Simulation summary

formula	case	measured	theory	remark	result
NbP(101) [I41md]/BaAg2(011) [Imma]	-	-	r2SCAN+rVV10	-	interfacial work of separation 2.03 J/m2; minimum atom–atom distance between film and substrate 2.50 Å; ΔΦ (NbP relative to BaAg2) 3.26 eV
a-Ti0.6Al0.4O1.8/GaN stack	-	-	r²SCAN	a learned potential made the glass	insulator density 3.137 g/cm^3; ε_∞ of the gate dielectric 3.793
amorphous SiO2/predominantly crystalline HfO2 with an oxide layer of 75% thallium and 25% lutetium	-	-	r²SCAN	a learned potential made the glass	threshold voltage shift -0.872 V; additional thickness 2.619 Å; energy difference ΔE per cation relative to the parent oxide crystal -0.392 eV
MoS2(0001) [R3m]/SnS2(0001) [P-3m1]	-	-	r2SCAN+rVV10	-	interfacial work of separation 0.27 J/m2; minimum atom–atom distance between film and substrate 3.42 Å; interface dipole Δ 0.05 eV
B_(Ge,Si) at the CoSi2(001)/Si0.5Ge0.5(001) interface	sheet concentration of 1.62×10¹⁴ atoms/cm²	-	HSE06	another sort of site lies lower; the Fermi level reaches a band edge; an idealized interface; the same calculation in r2SCAN failed its lab check	ΔΦ_Bn (doped − undoped) 0.35 eV
GaSb(100) [F-43m]/AlSb(100) [F-43m] stack, lattice match 2	-	the interface of GaSb with AlSb: valence band offset = 0.4 eV (GaSb's edge is the higher, superlattice)	r2SCAN+rVV10	-	valence band offset of GaSb with respect to AlSb 0.48 eV
HfH2(101) [I4/mmm]/CaMg2As2(0001) [P-3m1]	-	-	r2SCAN+rVV10	-	minimum atom–atom distance between film and substrate 2.16 Å; interface dipole Δ 1.17 eV
Al3Sc(111) on an Al-terminated V2AlC(0001) substrate	-	-	r2SCAN+rVV10	-	interfacial work of separation 2.47 J/m2; metal–substrate work of adhesion W_a (not exceeding 2σ_metal) 2.47 J/m2; Young contact angle θ_Y 50 °; interface distance d_int 2.41 Å
NbSi2 on Ga2AsSb(001)	-	-	r2SCAN with HSE06 band edges	this method failed a lab check: a barrier's change between two contacts on one III–V crystal; this method failed a lab check: a barrier's change between two nitrides or other such compounds on Si or Ge	Φ_Bn 0.09 eV; Φ_Bp 0.32 eV
ScAg4 on H-terminated diamond(111)	-	-	r²SCAN	-	interfacial energy γ 0.03 J/m2
TmMg(100) [Pm-3m]/KH(100) [Fm-3m]	-	-	r2SCAN+rVV10	-	minimum atom–atom distance between film and substrate 2.06 Å; interface dipole Δ 2.58 eV
InP(110) [F-43m]/InGaAs2(112) [P-4m2] [zincblende (110)] stack, lattice match 2	-	-	r2SCAN+rVV10 with HSE06 band edges	not checked against measurements	valence band offset of InP with respect to InGaAs2 -0.50 eV; conduction band offset of InP with respect to InGaAs2 0.32 eV
3C-SiC(100)–Zr2Cu interface	-	-	r²SCAN	-	interfacial energy γ 1.17 J/m2
Si(110)/CoSi2(110) heterointerface with N atoms occupying Si sites	sheet concentration of 1.59×10¹⁴ atoms/cm²	-	HSE06	another sort of site lies lower; a coarse k-mesh; a lone dopant may differ; an idealized interface; the same calculation in r2SCAN failed its lab check	ΔΦ_Bn (doped − undoped) 0.09 eV
PdSi on AlSb(001)	-	-	r2SCAN with HSE06 band edges	this method failed a lab check: a barrier's change between two contacts on one III–V crystal; this method failed a lab check: a barrier's change between two nitrides or other such compounds on Si or Ge	Φ_Bn 0.95 eV; Φ_Bp 0.63 eV
PrMg(110) [Pm-3m]/SrAl4O7(110) [C2/c]	-	-	r2SCAN+rVV10 with HSE06 band edges	this method failed a lab check: a barrier's change between two metals on one substrate; 4f levels left out	Φ_Bn 1.07 eV; Φ_Bp 4.52 eV